Mo8Co5Ir3 (Fmm2) by DFT-PBEsol -> formation energy -0.1 eV/atom
Te$_{4}$AsP$_{3}$S$_{2}$ (Cm) by r2SCAN+D3(BJ) -> formation energy 0.1 eV/atom
GeSc$_{2}$Te$_{4}$ (I-4) by vdW-DF-cx -> formation energy -0.6 eV/atom
lutetium digermanate (Lu$_{2}$Ge$_{2}$O$_{7}$) (C2/m) by DFT-PBEsol -> formation energy -2.7 eV/atom
VNiGa (I4mm) by TM (remark: doubtful: it includes the strain energy of another functional's geometry) -> formation energy -0.3 eV/atom
InGaAl8P8Sb2 (No. 5) by DFT-r2SCAN -> formation energy -0.6 eV/atom
La2Pd6Sn (P-3m1) by PET-OMAD-S (machine-learned potential) -> formation energy -0.7 eV/atom
La$_{4}$Cu$_{8}$As$_{5}$P (C2) by DFT-PBEsol -> formation energy -0.6 eV/atom